DFT results

UCuGa (P63/mmc), (10-10) surface, 4.0 Å film by DFT-LDA -> electron work function 4.9 eV
WTl2Br6 (I4/m), (101) face, 17.6 Å thick film by BEEF-vdW -> electron work function 4.8 eV
CoLa3 (Pnma), (100) face, 6.9 Å thick film by r²SCAN -> electron work function 2.7 eV
MoNbS2Se2 (Cm), two-dimensional structure, 2 monolayers by rev-vdW-DF2 (remark: doubtful) -> electron work function 5.7 eV
PtSrSb (P-6m2), (11-20) face, 11.3 Å thick film by r2SCAN+SOC -> electron work function 3.8 eV
SnNi2Y2 (Immm), (010) face, 5.6 Å thick film by r²SCAN -> electron work function 3.7 eV
Ta3Sc2C4 (C2/m), (001) face, 20.6 Å thick film by HSE12 -> electron work function 2.6 eV
Zn4Pt5Mg (P4/mmm), (110) face, 8.1 Å thick film by r²SCAN -> electron work function 4.6 eV
Ir2RuY4 (R-3m), (0001) face, 15.5 Å thick film by GGA-PBEsol -> electron work function 2.8 eV
CoZr2Si2 (C2/m), (010) face, 7.7 Å thick film by WC -> electron work function 3.8 eV
La6ZnIn5 (Cmmm), (100) surface, 8.2 Å film by GGA-PBEsol -> electron work function 3.4 eV
Zn2AgLa (Fm-3m), (110) face, 12.1 Å thick film by GGA-PBEsol -> electron work function 3.3 eV
Y3MgN (R-3c), (10-10) face, 5.9 Å thick film by r²SCAN -> electron work function 2.9 eV
Ni2MgCa2 (Immm), (100) face, 8.3 Å thick film by OFR2 -> electron work function 3.1 eV
InPt2Mg (I4/mmm), (100) face, 6.2 Å thick film by r²SCAN -> electron work function 4.2 eV
Ba2Pt6AlP (R-3m), (11-20) surface, 6.5 Å film by HSE -> electron work function 4.2 eV
cubic Rb3Bi (Fm-3m), (110) surface, 15.8 Å film by PBEsol+D3(BJ) (remark: doubtful) -> electron work function 2.6 eV
Pd2RuHf3 (P4/mmm), (110) face, 6.8 Å thick film by DFT-LDA -> electron work function 3.9 eV
WTa4, (100)-cut slab, roughly 7 Å in thickness, a {210} face of the cubic parent, outermost tantalum substituted with molybdenum by GGA-PBEsol -> electron work function 4.2 eV
In2Te3 (R-3c), (0001) surface, 13.3 Å film by DFT-LDA (remark: doubtful) -> electron work function 5.6 eV
YAlSi (I41md), (110) surface, 7.2 Å film by GGA-PBEsol -> electron work function 4.0 eV
Al3Mn (P4_2/mnm), (100) face, 6.2 Å thick film by GGA-PBEsol -> electron work function 4.1 eV
Y3GeC (Cmcm), (100) face, 7.4 Å thick film by DFT-LDA (remark: doubtful: the cells may differ in a second way, such as a distortion that only some of them made, so their differences needn't come from the stated change) -> electron work function 2.9 eV
BaIrCu (C2/m), (100) surface, 15.9 Å film by r2SCAN+SOC -> electron work function 2.4 eV
Ga6NiCo5, (010)-cut slab, roughly 12 Å in thickness, a {110} face of the cubic parent, outermost cobalt substituted with rhodium by GGA-PBEsol -> electron work function 4.8 eV
RhZrSc4 (C2/m), (110) face, 6.3 Å thick film by vdW-DF-cx -> electron work function 2.3 eV
Ti3Ir2NiIn2Al, (010) film, about 13 Å thick (on the ordered crystal's own axes), with Ga for the outermost In by r²SCAN -> electron work function 4.3 eV
NbY4N5 (I4), (110) face, 5.3 Å thick film by DFT-LDA -> electron work function 1.5 eV
Ni5AsTe2 (I4/mmm), two-dimensional structure, 3 monolayers by r2SCAN+D3(BJ) -> electron work function 4.2 eV
Ni7Pd3 (C2/m), (100) face, 19.1 Å thick film by GGA-PBEsol -> electron work function 4.7 eV
Al2MgSe4, Ge on the Al site (GeAl) in a sheet, 1 out of 8 by mBEEF (remark: doubtful) -> electron work function 4.7 eV
Fe6Co, (11-20) film, about 10 Å thick ({321} on the underlying cubic axes) by GGA-PBEsol -> electron work function 4.4 eV